First-principles data

Ir_4 on clean TiN(100), lowest heaped or upright form
functional: r²SCAN+rVV10
shortest Ir-Ir distance in the cluster: 2.46 Å
shortest bond length to surface N: 1.94 Å
total Bader charge of the cluster: -1.62 e
Hirshfeld-partitioned net spin moment on the supported cluster: 0.0 μ_B
adhesion energy relative to the free cluster frozen in its supported geometry (positive = bound): 11.59 eV